When Al2TeSe (P-6m2) is calculated with PBE+D3(BJ), the C33 is 35.34 GPa, the C44 is 8.74 GPa and the ω_max(Γ) of the simulation cell is 452.1 1/cm.
Measurements on bulk ZnS2 (Pa-3) find a band gap of 2.7 eV. When cubic ZnS2 (001) (Pa-3) (film thickness 12.0 Å) is calculated with HSE06@PBE, the calculated bandgap energy is 2.48 eV.
When the (11-20) surface of CoAl (P-6m2) (6.8 Å film) is calculated with MACE-MPA-0 (machine-learned potential), the E_surf is 1.94 J m⁻².
When an isolated sheet of orthorhombic WMoO6 (Pmc21) (1 monolayer) is calculated with LDA (remark: doubtful), the IP is 9.09 eV.
We ran SevenNet-l3i5 (machine-learned potential) on hexagonal Au2CdInSn (P-6m2) and found that its bulk modulus B_0 is 60 GPa.
When the Si_Co⁰ defect in orthorhombic CoNiSi2 (Pmn21) (32-atom supercell, -1.5% in-plane biaxial strain, (100)-oriented in the ordered crystal's frame) is calculated with r2SCAN, the density of states within about 0.4 eV of the Fermi energy is 0.288 states/eV per atom.
When the (11-20) surface of In2NAs (P3m1) (5.8 Å film) is calculated with PBE+D3(BJ), the electron affinity χ is 4.56 eV.
When rhombohedral MgCdS2 (R3m) is calculated with PBEsol, the volume per atom is 23.6 Å³ per atom.